At the r2SCAN ΔSCF on r2SCAN+rVV10 geometries level, a surface Si atom (bonded to 3 Si, and to N of the adsorbate; 0.2 Å below the adsorbate-free surface's top heavy atom) beside reacted Ta(NtBu)(NEt2)3 (split into C12H29N3Ta (on Si) and C4H10N (on Si)) on clean Si(100)-p(2×2) surface with asymmetric dimers (adsorbate coverage of 0.42 per nm²) (remark: its lab check passed, but had no case like this; other products may be lower) shows a binding energy E_b of the silicon 2p3/2 level with respect to the vacuum level of the surface without adsorbates (calibrated to one measured line) of 104.39 eV, a Si 2p3/2 binding energy shift relative to the substrate peak of 0.14 eV, an initial-state Si 2p3/2 chemical shift referenced to the substrate signal of -0.07 eV and a final-state contribution to the Si 2p3/2 core-level shift relative to the substrate peak of 0.21 eV.

According to RPBE ΔSCF on r2SCAN+rVV10 geometries, a Si atom (in SiH3; bonded to 3 H, and to O of the surface) of the adsorbed product of the step O-H* + SiH3(NiPr2) → O-SiH3* + HNiPr2 on TiN(111) slab capped by a complete O plane in place of the next N plane, with one O–H bond per three capping O atoms (adsorbate coverage of 1.08 per nm²) (remark: its lab check passed, but had no case like this; an idealized termination; the product may have lower forms) has a Si 2p3/2 binding energy (referenced to the Fermi level, calibrated to one measured line) of 101.61 eV.

According to r2SCAN ΔSCF on r2SCAN+rVV10 geometries, a Si atom (bonded to 3 H and N) of intact adsorbed SiH3(NiPr2) on bare anatase TiO2(101) (coverage 0.86 per nm²) (remark: its lab check passed, but had no case like this) has a binding energy E_b of the silicon 2p3/2 level with respect to the vacuum level of the surface without adsorbates (calibrated to one measured line) of 106.28 eV.

According to PBEsol ΔSCF on r2SCAN+rVV10 geometries, a surface Si atom (bonded to 2 Ge, and to O and Ru of the adsorbate; 0.1 Å below the adsorbate-free surface's top heavy atom) beside reacted RuO4 (split into ORu (on Ge and Si), 2 × O (on Ge and Si) and O (on Si)) on bare Si0.5Ge0.5(100) in the p(2×2) buckled-dimer reconstruction (adsorbate coverage of 0.82 per nm²) (remark: its lab check passed, but had no case like this; one random arrangement of the alloy; other products may be lower) has a binding energy E_b of the silicon 2p3/2 level with respect to the vacuum level of the surface without adsorbates (calibrated to one measured line) of 105.21 eV and a Si 2p3/2 binding energy shift relative to the substrate peak of 0.92 eV.